| Compound | Symmetry | System | Functional | Remark | Result |
|---|---|---|---|---|---|
| Ru | P63/mmc | Hf on Ru's site at the coherent twin boundary on (10-12) | r²SCAN | not checked against measurements | E_seg at the tighter in-plane site of the fault, negative for binding 0.235 eV; minimum segregation energy among sites near the fault, negative if attractive -0.911 eV |
| O on S's site beside O on S's site in the same plane in free-standing monolayer 2H-MoS2 | - | - | dielectric-dependent range-separated hybrid r²SCAN | - | favoured charge state q for EF in the middle of the gap 0.00 e; maximum stable charge state 1 e; minimum stable defect charge q_min 0.00 e |